First-principles data

At the optB88-vdW level, SrMgGe₃ in Cmcm shows a density of states within about 0.2 eV of the Fermi energy of 0.320 states/eV per atom.

According to DFT (r2SCAN), the FeRh₂Sn (100) surface in I4/mmm (slab thickness = 8.2 Å) has a density of states within about 0.2 eV of the Fermi energy of 0.727 states/eV per atom and a max. atomic spin moment m_s of 3.517 μ_B.